Simulation summary

antipolar orthorhombic (Pbca) Hf0.5Zr0.5O2 with Be on 3.12% of the cation sites and compensating vacancies on 1.56% of the O sites (clamped to the polar phase's (111) plane at -2% biaxial strain, in its own lowest orientation, one quasi-random Zr16Hf15BeO63 cell) was studied in r2SCAN+rVV10, where its mean Bader charge on Be atoms equals 1.76 e, its mean Bader charge on Hf atoms equals 2.72 e, its mean Bader charge on Zr atoms equals 2.68 e and its mean Bader charge on O atoms equals -1.36 e.
Within r2SCAN+rVV10, antipolar orthorhombic (Pbca) HfO2 with Be on 3.12% of the cation sites and compensating vacancies on 1.56% of the O sites (clamped to the polar phase's (001) plane at +2% biaxial strain, in its own lowest orientation, one quasi-random Hf31BeO63 cell) is found to have a mean Bader charge on Be atoms of 1.76 e, a mean Bader charge on Hf atoms of 2.73 e and a mean Bader charge on O atoms of -1.37 e.